Calculated properties

Task: estimate the rev-vdW-DF2 result for OH adsorbed on the Al(CH3)-precovered (6.9 nm⁻²), Al/Rh-terminated RhAl(110) surface (in-plane cell area 1.01 nm²) (remark: the surface itself rearranges; the layer rearranges into a higher form than its reference, and a lower one may exist; an adsorbed state may be short-lived).
Answer: minimum adsorbate–surface O–Al distance 1.77 angstrom and r(O–H) within the adsorbate 0.97 angstrom

Q: What does r²SCAN+rVV10 give for acetylacetone (enol) adsorbed on fluorinated α-Al2O3(1-102), with 8.2 terminal F and 8.2 bridging F per nm² (undissociated, 0.82 molecules/nm²) (remark: the surface is metastable, as it has a lower form; a bond of the surface opens)?
A: The shortest O-Al bond length between adsorbate and surface is 1.74 angstrom, the closest H···F hydrogen-bonding contact, adsorbate O-H as donor is 1.65 angstrom, the largest-magnitude change in O-H bond length on adsorption (signed) is -0.050 angstrom, the largest change in C-C bond length on adsorption is -0.027 angstrom and the largest-magnitude change in C-O bond length on adsorption (signed) is 0.023 angstrom.